Formula; Space group; System; Method; Site-averaged isomer shift δ_IS (rel. to InSb) [mm/s]
trigonal SnSb₄Se₇; No. 164; 121Sb Mössbauer resonance; r²SCAN+rVV10; -7.25
triclinic MnCa₂SbO₆; No. 2; 121Sb Mössbauer resonance; DFT-r2SCAN; 7.93
La21Mn8C12Sb7; Fm-3m; 121Sb Mössbauer spectrum; DFT-r2SCAN; 1.36
tetragonal PtPd₃La₂Sb₄; No. 115; 121Sb Mössbauer resonance; DFT-r2SCAN; 0.68
orthorhombic Pd₂Sr₃Sb₃; No. 63; 121Sb Mössbauer resonance; r²SCAN+rVV10; 0.89
tetragonal Ag₄BaSb₃; No. 123; 121Sb Mössbauer resonance; r²SCAN+rVV10; 0.32
orthorhombic Al₂Ba₃Sb₄; No. 62; 121Sb Mössbauer resonance; r²SCAN+rVV10; 0.88
tetragonal GaRh₄La₂Sb₃; No. 115; 121Sb Mössbauer resonance; DFT-r2SCAN; 2.11
orthorhombic Ag₂CaSb₂; No. 63; 121Sb Mössbauer resonance; DFT-r2SCAN; -0.82
Ni12GaSb3; P4/mmm; 121Sb Mössbauer spectrum; DFT-r2SCAN; 2.98